First-principles data

YPaO4 in C2/m, (001) surface | r²SCAN | Ead for H2O adsorption -0.66 eV
ZrTe2O6 in No. 4, (001) face | r²SCAN | Ead for H2O adsorption -1.14 eV